Calculated properties

| Compound | System | Theory | Remark | ⁶⁷Zn quadrupole coupling constant (C_Q) [MHz] | η (EFG) |
|---|---|---|---|---|---|
| reduced-density amorphous InGaZnO4 (ρ = 5.53 g cm⁻³) | Zn atom (with a share of the trapped electrons; neighbours O at 1.93 and 1.97 Å; nearest metal Ga at 2.34 Å; 1.66 Å from the defect) at an O vacancy (charge 0; the missing O was bonded to 2 Ga and 3 Zn; nearest metals Zn at 1.7 Å, Ga at 1.7 Å, Ga at 2.3 Å, Zn at 2.4 Å and Zn at 2.5 Å) | HSE06 on r²SCAN geometries | such values missed their lab check; a learned potential made the glass | 48.3 | 0.70 |